Calculated properties

We ran rVV10 on a Sb_Se center (site 4 of 4) in Pt2 Se8 Sn1 Ti1 (space group P-1, #2) (1 in 16) and found that its electronic DOS in a window of about ±0.4 eV centered on the Fermi energy is 0.340 states/eV per atom.

When a neutral vanadium-on-Si antisite defect (10-fold site) in Si6 V2 W1 (space group C222, #21) (36-atom cell) is calculated with rev-vdW-DF2, the electronic DOS in a window of about ±0.4 eV centered on the Fermi energy is 0.423 states/eV per atom.